First-principles data

| crystal | space group | system | theory | remark | surface formation energy [J/m²] | expt. |
|---|---|---|---|---|---|---|
| Zn2CdO3(100) slab | Cmc21, orthorhombic | 10.2-Å-thick slab | BLYP+D3(BJ) | doubtful: it includes the strain energy of another functional's geometry | 1.50 | - |
| tantalum mononitride(10-10) slab | P-62m, hexagonal | 6.0-Å-thick slab | DFT-PBE | - | 3.26 | - |
| ScIn2Al3N6(10-10) slab | P31m, trigonal | 4.9-Å-thick slab | PET-OMAD-S (machine-learned potential) | - | 1.65 | - |
| Nb2MoN3(100) slab | Cmcm, orthorhombic | 13.1-Å-thick slab | DFT-PBE | doubtful: it includes the strain energy of another functional's geometry | 2.37 | - |
| ScCoTe(110) slab | F-43m, cubic | 4.3-Å-thick slab | DFT-PBE | - | 1.09 | - |
| ScZnAlO4(11-20) slab | R3m, rhombohedral | 8.0-Å-thick slab | DFT (LDA) | - | 1.44 | - |
| palladium(111) slab | Fm-3m, cubic | 20.1-Å-thick slab | optB86b-vdW | doubtful: it includes the strain energy of another functional's geometry | 1.75 | Pd (fcc, Fm-3m): mean surface energy 2.1 J/m² |
| α-lithium metaaluminate(11-20) slab | R-3m, rhombohedral | 7.1-Å-thick slab | MACE-MPA-0 (machine-learned potential) | - | 1.94 | - |
| FePtNi2(110) slab | Imma, orthorhombic | 8.5-Å-thick slab | EAM (force field) | - | 2.17 | - |
| SnGeO4(001) slab | P-421m, tetragonal | 12.2-Å-thick slab | DFT-PBEsol | - | 2.34 | - |
| TaNbAsP(010) slab | Imm2, orthorhombic | 5.1-Å-thick slab | DFT-PBEsol | doubtful: the cell's symmetry or starting geometry may have kept it from a lower structure | 2.84 | - |
| δ′-niobium mononitride(10-10) slab | - | 7.7-Å-thick slab | DFT (r2SCAN) | - | 2.40 | - |
| rutile GeO2 | P42/mnm | (100) surface, 11.2 Å film | PW91 | doubtful: it includes the strain energy of another functional's geometry | 0.80 | - |
| B1 aluminum nitride(001) slab | - | 8.1-Å-thick slab | DFT (r2SCAN) | - | 1.55 | - |
| CuPt-ordered In2AsSb | R3m | (11-20) surface, 8.9 Å film | DFT (r2SCAN) | doubtful: it includes the strain energy of another functional's geometry | 0.45 | - |
| ε-Au3In(100) slab | - | 4.7-Å-thick slab | PET-OMat-S (machine-learned potential) | - | 0.53 | - |
| lithium calcium hexafluoroaluminate(11-20) slab | P312, trigonal | 10.0-Å-thick slab | PET-OMAD-S (machine-learned potential) | - | 0.72 | - |
| In3AsSb2(11-20) slab | P-3m1, trigonal | 8.2-Å-thick slab | SevenNet-0 (machine-learned potential) | - | 0.24 | - |
| CrNb2CN2 | Imm2 | (010) surface, 4.3 Å film | DFT (LDA) | doubtful: it includes the strain energy of another functional's geometry | 1.79 | - |
| CdZn4S4Te(010) slab | R3m, rhombohedral | 4.0-Å-thick slab | MACE-MPA-0 (machine-learned potential) | - | 0.20 | - |
| TaNbRu2(110) slab | P4/mmm, tetragonal | 4.3-Å-thick slab | PET-MAD-S 1.6 (machine-learned potential) | - | 2.58 | - |
| Na4ZrCO6(100) slab | C2, monoclinic | 9.3-Å-thick slab | DFT (LDA) | doubtful: it includes the strain energy of another functional's geometry | 0.52 | - |
| monoclinic ZrO2 | P21/c | (001) surface, 7.8 Å film | rigid-ion Morse (force field) | - | 2.51 | ZrO2 (monoclinic, P21/c): mean surface energy 2.9 J/m² (surface enthalpy, hydrated surface, averaged over facets, calorimetry on nanoparticles) |
| w-BN | P63mc | (11-20) surface, 6.4 Å film | PET-OMat-S (machine-learned potential) | - | 2.30 | - |